formula	space group	system	functional	result
SrTi2O5	C2	neutral V_Ti defect (site 1 of 3), 48-atom simulation cell	r2SCAN	net μ_spin per cell 2 μ_B; largest local spin magnetic moment μ_spin 0.664 μ_B
GeTe2 (110)	I-42d	film 10.3 angstroms in thickness	HSE12	ionization potential 5.59 eV